Simulation summary

According to rVV10, C2H8MnN2O4Te2 in P21/c (at 8 GPa) has a total magnetic moment per atom of 0.26 μB/atom.

At the HSEsol level, arsenopyrite-type iridium dinitride shows a theoretical band-gap energy of 1.05 eV.

According to PET-OMAD-S (machine-learned potential), hexagonal In5C3N in No. 186 ((10-10)-plane biaxial strain: -1.5%) has a strain-induced change in total energy of 4.345 meV atom⁻¹ and an average in-plane stress (σxx + σyy)/2 (tensile > 0) of -2.814 GPa.

According to DFT (r2SCAN), monoclinic Ni3Si4 in No. 12 has a formation energy of -0.36 eV per atom.

At the vdW-DF3-opt1 level, Cs2LiAgBr2Cl2 in Pmm2 shows a theoretical band-gap energy of 2.35 eV.

At the rev-vdW-DF2 level, trigonal V2Sn3S2Se8 in No. 156 shows a DOS near EF (about ±0.4 eV) of 0.454 states/eV per atom, a spin polarization ratio near the Fermi energy of 67.60 % and a maximum atom-resolved spin moment of 1.334 Bohr magnetons.

According to vdW-DF2, tetragonal Cu2CdGeTe4 in No. 82 ((001)-plane biaxial strain: -3%) has a strain-induced change in total energy of 8.399 meV atom⁻¹ and an average in-plane stress (σxx + σyy)/2 (tensile > 0) of -1.412 GPa.

At the OFR2 level, tetragonal MnOF in No. 92 (remark: not the ground state) shows a total magnetic moment per atom of 1.33 μB/atom.

At the rMS-RPBEl level, orthorhombic Sc3YGaN5 in No. 44 (remark: doubtful: the cell isn't fully relaxed) shows an electron effective mass m* of 0.30 mₑ.

At the DFT (r2SCAN) level, tetragonal MnPd5As in No. 123 (parallel spin alignment) shows a theoretical band-gap energy of 0.00 eV.

According to vdW-DF-cx, orthorhombic HNiTe2 in No. 31 has a DOS near EF (about ±0.2 eV) of 0.339 states/eV per atom.

According to optB88-vdW, hexagonal Pd2Ge3 in No. 194 (remark: doubtful: it includes the strain energy of another functional's geometry) has a formation energy of -0.24 eV per atom.